Within HSEsol, Ca₂PbWO₆ (space group C2/m) (remark: doubtful: the cell and its end members may not have kept one structure) is found to have a formation energy referenced to the C2/m phases of Ca₃WO₆ and Pb₃WO₆ of 62.75 meV/atom.